{"compound": "tetragonal Ti2Pr2O5S2", "space_group": "I4/mmm", "method": "HSE", "density [g cm⁻³]": 5.01, "formation energy ΔEcp relative to the most competing phases [meV per atom]": -17}
{"compound": "Ga4GeSb2Te", "space_group": "I-42m", "method": "r2SCAN+rVV10", "density [g cm⁻³]": 5.49, "formation energy ΔEcp relative to the most competing phases [meV per atom]": 5, "atomisation energy per atom [eV atom⁻¹]": 3.25}
{"compound": "monoclinic CuSm2Ge2O8", "space_group": "Cm", "method": "r²SCAN", "density [g cm⁻³]": 6.53, "formation energy ΔEcp relative to the most competing phases [meV per atom]": -13}
{"compound": "AcGe2", "space_group": "I41/amd", "method": "r²SCAN", "density [g cm⁻³]": 7.86, "formation energy ΔEcp relative to the most competing phases [meV per atom]": -16, "atomisation energy per atom [eV atom⁻¹]": 4.47, "DOS at EF [per eV per atom]": 0.39}
{"compound": "tetragonal Nb16O (niobium oxide)", "space_group": "P4/mmm", "system": "nonmagnetic calculation", "method": "r²SCAN", "density [g cm⁻³]": 8.41, "atomisation energy per atom [eV atom⁻¹]": 6.46, "DOS at EF [per eV per atom]": 1.134}
{"compound": "orthorhombic GdYPt intermetallic", "space_group": "Pnma", "method": "r²SCAN", "density [g cm⁻³]": 9.61, "formation energy ΔEcp relative to the most competing phases [meV per atom]": 5, "atomisation energy per atom [eV atom⁻¹]": 5.57, "DOS at EF [per eV per atom]": 0.72}
{"compound": "triclinic AgSi23O48", "space_group": "P1", "method": "r²SCAN", "density [g cm⁻³]": 2.74, "formation energy ΔEcp relative to the most competing phases [meV per atom]": 64, "atomisation energy per atom [eV atom⁻¹]": 6.26}
{"compound": "tetragonal InAgGeSe4", "space_group": "I-4", "method": "r2SCAN+rVV10", "density [g cm⁻³]": 5.59, "formation energy ΔEcp relative to the most competing phases [meV per atom]": -16, "atomisation energy per atom [eV atom⁻¹]": 3.39}